compound & symmetry & theory & result \\
\hline
Ca2CoIr2 & Immm & r2SCAN & largest local spin moment inside an integration sphere 1.92 Bohr magnetons \\
ScZrIn2 & Pmmm & r2SCAN & largest local spin moment inside an integration sphere 0.44 Bohr magnetons \\
MnCoAs2 & Pmc2_1 & r2SCAN & largest local spin moment inside an integration sphere 3.26 Bohr magnetons; E(best non-AM order) − E(best AM order) -18 meV per magnetic atom \\
Y2MnAuC & P4/mmm & r2SCAN & largest local spin moment inside an integration sphere 3.02 Bohr magnetons \\
CoRhGa2 & Fm-3m & r2SCAN & largest local spin moment inside an integration sphere 1.20 Bohr magnetons \\
Co2VS3 & P2_1/m & r²SCAN+rVV10 & largest local spin moment inside an integration sphere 1.82 Bohr magnetons \\
K2IrF6 & P-3m1 & r2SCAN & largest local spin moment inside an integration sphere 0.52 Bohr magnetons \\
BaCo(SeO3)2 & C2/c & r²SCAN+U & largest local spin moment inside an integration sphere 2.53 Bohr magnetons; E(best non-AM order) − E(best AM order) -4.8 meV per magnetic atom \\
Zr2NiPt9 & P4/mmm & r2SCAN & largest local spin moment inside an integration sphere 1.33 Bohr magnetons \\
RbCrF5 & Pmc2_1 & r²SCAN+U & largest local spin moment inside an integration sphere 1.59 Bohr magnetons; average spin splitting within 1 eV below the valence band maximum 0.000 eV; splitting between spin-up and spin-down bands averaged over the bottom 1 eV of empty states 0.00 eV; E(best non-AM order) − E(best AM order) 0.0 meV per magnetic atom \\
MnSiO3 & P21/c & r²SCAN+U & largest local spin moment inside an integration sphere 4.23 Bohr magnetons; E(best non-AM order) − E(best AM order) -0.7 meV per magnetic atom \\
MnPt3Zn2 & P4/mmm & r2SCAN & largest local spin moment inside an integration sphere 4.04 Bohr magnetons \\